| Compound | Symmetry | Case | Functional | Formation energy [eV/atom] |
|---|---|---|---|---|
| MnMo2O4 | Ima2, orthorhombic | - | DFT (r2SCAN) | -1.87 |
| Na2TiS3 | C2/m | - | r2SCAN+rVV10 | -1.52 |
| LaRe2Si2 | Imma, orthorhombic | - | DFT (r2SCAN) | -0.58 |
| Hf3GeO8 | I-42m, tetragonal | - | hybrid DFT (HSE06) | -3.15 |
| CsCuCoF7 | Pc | - | r2SCAN+U | -2.17 |
| BaSrThO4 | Cmc21 | - | DFT (r2SCAN) | -3.34 |
| Li2Cu2O3 | C2/m | - | DFT (r2SCAN) | -1.28 |
| Cs3AcI6 | R-3, rhombohedral | - | DFT-PBE | -1.60 |
| UCo2Ge2 | I4/mmm, tetragonal | - | DFT (r2SCAN) | -0.41 |
| NaTlZr2Se5 | P21/m, monoclinic | no spin | r2SCAN+rVV10 | -1.34 |
| MnCo4Ga2Al | P4/mmm | - | DFT (r2SCAN) | -0.29 |
| CrRuO4 | P-421m, tetragonal | - | r2SCAN+U | -1.71 |
| K2LiNbO4 | I-4, tetragonal | - | DFT (r2SCAN) | -2.44 |
| Na2Au2Si | Fdd2 | - | DFT (r2SCAN) | -0.35 |
| LiSi2BO6 | P1, triclinic | - | DFT (r2SCAN) | -2.82 |
| EuIr4Si2 | Cmmm | - | DFT (r2SCAN) | -0.66 |
| LiVH3 | R-3c | - | DFT (r2SCAN) | -0.34 |
| W2NiIr4Ga | P4/mmm, tetragonal | - | DFT (r2SCAN) | -0.31 |
| Li4(PO4)F | P21 | - | DFT (r2SCAN) | -2.70 |
| CaTi2O5 | Cmcm, orthorhombic | - | DFT (r2SCAN) | -3.30 |
| Hf2Si2AsTe | P4/nmm, tetragonal | no spin | DFT (r2SCAN) | -0.73 |
| CsGdMo2O8 | P-3m1, trigonal | - | DFT-PBE | -2.47 |
| Li2ReI6 | P-62m, hexagonal | - | r2SCAN+rVV10 | -0.57 |
| Ni2GeSe4 | P-4m2, tetragonal | - | r2SCAN+rVV10 | -0.25 |